We ran GGA-PBEsol on the (100) facet of YCaSe$_{2}$F (space group P4/nmm) (thickness t = 5.9 Å) (remark: doubtful: the cell's symmetry or starting geometry may have kept it from a lower structure) and found that its E$_{vac}$ − E$_{VBM}$ is 4.83 eV.
We ran GGA-PBEsol on the (010) facet of Pb4SSeTe2 (space group #8) (8.8 Å thick film) and found that its E$_{vac}$ − E$_{VBM}$ is 4.66 eV.
When the (100) facet of MgRbSb (space group P4/nmm) (thickness t = 17.0 Å) is calculated with r²SCAN, the E$_{vac}$ − E$_{VBM}$ is 3.54 eV.
When the (010) facet of Cd$_{3}$Mg$_{2}$Se$_{2}$Te$_{3}$ (space group Imm2) (thickness t = 6.7 Å) is calculated with LDA, the E$_{vac}$ − E$_{VBM}$ is 5.57 eV.
When the (100) facet of Mg$_{5}$S$_{4}$Se (space group I4/mmm) (thickness t = 3.7 Å) is calculated with HSE, the E$_{vac}$ − E$_{VBM}$ is 5.68 eV.
We ran SOGGA on the (110) surface of CdHg2Se2Te (space group Cmc21) (13.2 Å film) and found that its E$_{vac}$ − E$_{VBM}$ is 5.22 eV.
We ran GGA-PBEsol on the (001) facet of Sr$_{2}$OPo (space group P4/nmm) (thickness t = 9.5 Å) and found that its E$_{vac}$ − E$_{VBM}$ is 4.28 eV.
We ran GGA-PBEsol on a 2D form of In$_{2}$Si$_{2}$TeS$_{5}$ (remark: doubtful) and found that its E$_{vac}$ − E$_{VBM}$ is 6.08 eV.
When the (010) surface of K2HgTe2 (space group C2/m) (10.6 Å film) is calculated with PBEsol+D3, the E$_{vac}$ − E$_{VBM}$ is 4.66 eV.
When a 2D form of In$_{2}$BiSbTe$_{6}$ (space group Pm) (2-layer) is calculated with rVV10 (remark: doubtful), the E$_{vac}$ − E$_{VBM}$ is 4.95 eV.
When the (010) surface of CuCdAlTe3 (space group Cm) (6.5 Å film) is calculated with GGA-PBEsol, the E$_{vac}$ − E$_{VBM}$ is 4.94 eV.
We ran r²SCAN+D3(BJ) on a 2D form of Sb$_{4}$S$_{3}$Te$_{3}$ (space group P2/m) (layer count 1) and found that its E$_{vac}$ − E$_{VBM}$ is 5.04 eV.
We ran HSE on the (010) facet of Sn$_{2}$BaCs$_{2}$S$_{4}$ (space group C2/m) (thickness t = 6.2 Å) and found that its E$_{vac}$ − E$_{VBM}$ is 4.60 eV.
When the (001) facet of Sn$_{2}$CaTe$_{3}$ (space group Immm) (thickness t = 13.4 Å) is calculated with r²SCAN, the E$_{vac}$ − E$_{VBM}$ is 4.86 eV.
When the (100) facet of KHS (space group Cmcm) (thickness t = 4.6 Å) is calculated with GGA-PBEsol, the E$_{vac}$ − E$_{VBM}$ is 4.72 eV.
We ran HSE on the (010) facet of Bi$_{2}$Pb$_{2}$RbCs (space group Imm2) (thickness t = 10.5 Å) and found that its E$_{vac}$ − E$_{VBM}$ is 3.62 eV.
We ran r²SCAN on the (010) surface of SrMgZn2F8 (space group Cmmm) (7.0 Å film) and found that its E$_{vac}$ − E$_{VBM}$ is 8.13 eV.
When the (010) surface of RhSbO4 (space group P21/c) (4.6 Å film) is calculated with MS-PBEl, the E$_{vac}$ − E$_{VBM}$ is 7.28 eV.
We ran r²SCAN on the (100) facet of Al$_{5}$P$_{2}$AsSb$_{2}$ (space group Imm2) (thickness t = 4.1 Å) and found that its E$_{vac}$ − E$_{VBM}$ is 5.84 eV.
We ran r²SCAN on the (100) surface of Mg2CdS2Se (space group Cmc21) (6.2 Å film) and found that its E$_{vac}$ − E$_{VBM}$ is 6.32 eV.
When the (001) facet of SiSn (space group P4$_{3}$22) (8.9 Å slab, dangling bonds saturated with H) is calculated with r²SCAN, the E$_{vac}$ − E$_{VBM}$ is 5.10 eV.
We ran r²SCAN+D3(BJ) on a sheet of La2GeI2 (space group R-3m) (1 layer) and found that its E$_{vac}$ − E$_{VBM}$ is 5.07 eV.
When the (110) facet of Pd$_{2}$La$_{2}$O$_{5}$ (space group P4$_{2}$/m) (thickness t = 9.4 Å) is calculated with HISS, the E$_{vac}$ − E$_{VBM}$ is 4.62 eV.
We ran r²SCAN+D3(BJ) on a 2D form of Y$_{2}$CI$_{2}$ (space group R-3m) (layer count 1) and found that its E$_{vac}$ − E$_{VBM}$ is 5.35 eV.
We ran PBEsol+D3 on a 2D form of orthorhombic SiAs$_{2}$ (2-layer) and found that its E$_{vac}$ − E$_{VBM}$ is 5.17 eV.
We ran HSE on the (110) facet of AuLaSrGe (space group F-43m) (thickness t = 5.3 Å) and found that its E$_{vac}$ − E$_{VBM}$ is 3.05 eV.
When the (010) facet of Cu$_{2}$GeS$_{2}$Se (space group Imm2) (thickness t = 11.2 Å) is calculated with GAM, the E$_{vac}$ − E$_{VBM}$ is 4.63 eV.
We ran r²SCAN on the (110) facet of chalcopyrite GaInSb$_{2}$ (thickness t = 8.9 Å) and found that its E$_{vac}$ − E$_{VBM}$ is 4.77 eV.
We ran HISS on a 2D form of AlInCl$_{6}$ (space group C2) (3-layer) and found that its E$_{vac}$ − E$_{VBM}$ is 9.50 eV.
We ran rSCAN on the (100) facet of Pb$_{4}$STe$_{3}$ (space group C2/m) (thickness t = 21.8 Å) and found that its E$_{vac}$ − E$_{VBM}$ is 5.31 eV.
We ran LDA on the (100) facet of Ag$_{3}$MnS$_{4}$ (space group I-42m) (thickness t = 5.6 Å) and found that its E$_{vac}$ − E$_{VBM}$ is 5.28 eV.
When a 2D form of Sb$_{6}$STe$_{8}$ is calculated with r²SCAN+D3(BJ) (remark: doubtful), the E$_{vac}$ − E$_{VBM}$ is 5.35 eV.